Simulation summary

DFT-PBEsol gives substitutional Pb on the Ga site in Mg4RhGa (I4/mcm) (1 out of 4) (remark: doubtful) a substitution energy E_sub of 0.64 eV.
DFT-HSE06 gives a (10-10) slab of C14 Nb2Ni3Si (film 4.2 angstroms in thickness) (remark: doubtful: it includes the strain energy of another functional's geometry) a surface formation energy of 2.41 J m-2.
PBEsol+DMFT predicts that AgCoTe2 (R-3m) has a largest paramagnetic-state d-shell local moment at long times of 0.144 μB, a largest unscreened (instantaneous) d-shell local moment of 1.310 μB and an effective mass enhancement of 1.200.
r2SCAN+rVV10 predicts that a neutral Se-site vacancy (site 3 of 6) in TaW3S2Se6 (Pm) (cell size N_atoms = 24) (remark: doubtful: the average over energy may be far from the value at the Fermi level itself, and can even change the other way) has a N(E) within ~0.4 eV of E_F of 0.148 states/eV per atom.
r2SCAN+rVV10 gives a neutral Se interstitial in W2TiMoSe8 (Pmm2) (24-atom cell) (remark: doubtful: the cells may differ in a second way, such as a distortion that only some of them made, so their differences needn't come from the stated change) a N(E) within ~0.4 eV of E_F of 0.333 states/eV per atom.
DFT-HSE06 predicts that substitutional Ta on the Ti site (site 2 of 3) in Ti5In6 (C2/m) (1 out of 15) has a N(E) within ~0.4 eV of E_F of 0.478 states/eV per atom.
DFT-PBEsol gives Cs3K2AgSb2 (R-3m) a computed E_g of 1.10 eV.
N12 gives substitutional Bi on the Sb site (site 5 of 5) in Ga8As3Sb5 (P1) (1 out of 10) a N(E) within ~0.4 eV of E_F of 0.055 states/eV per atom.
DFT-HSE06 predicts that the (101) surface of Nb5AlSn2 (I4/mcm) (11.6 Å film) (remark: doubtful: it includes the strain energy of another functional's geometry) has a surface formation energy of 1.99 J m-2.
DFT-HSE06 predicts that a (10-10) slab of Nb2ZnAl3 (P63/mmc) (film 8.9 angstroms in thickness) has a N(E) within ~0.2 eV of E_F of 0.350 states/eV per atom.
DFT (LDA) gives substitutional Al on the N site (site 1 of 2) in CoSb2-type IrN2 (1 out of 24) (remark: doubtful: it includes the strain energy of another functional's geometry) a substitution energy E_sub of 3.21 eV.
r2SCAN+D3(BJ) gives 4H(a)-TaSe2 a cell parameter a of 3.449 Å, a unit cell dimension c of 25.65 Å, a theoretical density of 8.521 g/cm^3, a mean nearest-neighbour (NN) spacing of 2.591 Å and an average layer spacing d_avg of 6.412 Å. When it is measured, a = 3.436 Å (4Ha) and the density is 8.665 g/cm³ (4Ha).